Computed values

Calculations on Hf(OMe)4 adsorbed on TiN(111), with a full layer of NH in the places of the next N (molecular adsorbate, areal density 1.08 nm⁻²) with rev-vdW-DF2 (remark: an idealized termination) yield a shortest bond from adsorbate Hf to surface N of 2.41 angstrom.

With rev-vdW-DF2, we obtain for Hf(NH)I adsorbed on the Hf/N-terminated HfN(100) surface (remark: the program warned about an electronic state) a shortest Hf–N bond length between adsorbate and surface of 2.07 angstrom, a shortest Hf-Hf bond length at the adsorbate/surface interface of 3.05 angstrom, a shortest I–Hf bond length between adsorbate and surface of 3.09 angstrom, a shortest N–Hf bond length between adsorbate and surface of 2.13 angstrom, an intra-adsorbate Hf–I bond length of 2.88 angstrom and an intra-adsorbate Hf–N bond length of 1.98 angstrom.